formula	symmetry	system	functional	remark	ΔE_sub [eV]
Cd5S3Se2	Immm, No. 71	P-for-S substitution (P_{S}) (site 1 of 2), 1-in-9 replacement	r2SCAN+SOC	doubtful: it includes the strain energy of another functional's geometry	2.41
Ca6Sn2NF	I4/mmm, No. 139	Sb-for-Sn substitution (Sb_{Sn}), 1-in-6 replacement	r2SCAN	-	-0.22
Sc4Sb2AsTe	P2/m, No. 10	Bi-for-As substitution (Bi_{As}), 1-in-4 replacement	HSE06	-	1.35
RhCo7	P-6m2	Ir substituting for Co (site 1 of 3), 1 in 21	PET-OMat-S (machine-learned potential)	-	0.00